Computed values

Calculations on SrTl2P2 (space group #12) with DFT (r2SCAN) yield a density of electronic states g(E) within roughly 0.4 eV on either side of the Fermi level of 0.056 states/eV per atom.
With r2SCAN+SOC, we obtain for ordered PtSe1.2Te0.8 (space group #164) a density of electronic states g(E) within roughly 0.4 eV on either side of the Fermi level of 0.328 states/eV per atom.
Calculations on a neutral vacancy on the P sublattice (6-fold site) in MnCo6P4 (space group #187) (supercell of 33 atoms) with DFT (r2SCAN) yield a density of electronic states g(E) within roughly 0.4 eV on either side of the Fermi level of 0.451 states/eV per atom, a spin polarisation of the electronic states near the Fermi level of -23.09 %, a total spin moment ms of the cell of 19.51 μB and a largest on-site spin moment of 3.998 μB.
With DFT (r2SCAN), we obtain for Ta2Si3C5 (space group Cm) a density of electronic states g(E) within roughly 0.4 eV on either side of the Fermi level of 0.347 states/eV per atom.
Calculations on LaBiRu2O6 (space group #146) with DFT (LDA) (remark: doubtful: the average over energy may be far from the value at the Fermi level itself, and can even change the other way) yield a density of electronic states g(E) within roughly 0.4 eV on either side of the Fermi level of 0.739 states/eV per atom.
With HLE17, we obtain for neutral antisite Rh on the Ru sublattice (site 1 of 3) in Y4Ru3Rh (space group #123) (supercell of 32 atoms) a density of electronic states g(E) within roughly 0.4 eV on either side of the Fermi level of 0.559 states/eV per atom.
Calculations on an O-for-N substitution (site 3 of 6) in Ta5W2CN6 (space group #156) (with 16.7% oxygen) with hybrid DFT (HSE06) yield a density of electronic states g(E) within roughly 0.4 eV on either side of the Fermi level of 0.222 states/eV per atom.
With rVV10, we obtain for a S-for-Te substitution (3-fold site) in In3Te4 (space group #166) (substitution level 1/16) a density of electronic states g(E) within roughly 0.4 eV on either side of the Fermi level of 0.318 states/eV per atom.
With hybrid DFT (HSE06), we obtain for a Li-for-Ga substitution in Cu6ZnGa (space group #187) (substitution level 1/6) a density of electronic states g(E) within roughly 0.4 eV on either side of the Fermi level of 0.239 states/eV per atom.
With r2SCAN-L, we obtain for a Pt-for-Rh substitution in TaRhCu4 (space group #216) (substitution level 1/4) a density of electronic states g(E) within roughly 0.4 eV on either side of the Fermi level of 0.418 states/eV per atom.
Calculations on a neutral Zr-on-Cu antisite in ZrRhCuSi2 (space group I-4m2) (25-atom cell) with hybrid DFT (HSE06) yield a density of electronic states g(E) within roughly 0.4 eV on either side of the Fermi level of 0.243 states/eV per atom.
Calculations on a neutral vacancy on the Ir sublattice (next to 8 Co and 4 Ni) in Ir2RhCo4Ni (space group #123) (supercell of 32 atoms) with DFT (r2SCAN) yield a density of electronic states g(E) within roughly 0.4 eV on either side of the Fermi level of 0.921 states/eV per atom, a spin polarisation of the electronic states near the Fermi level of -50.02 %, a total spin moment ms of the cell of 45.57 μB and a largest on-site spin moment of 2.192 μB.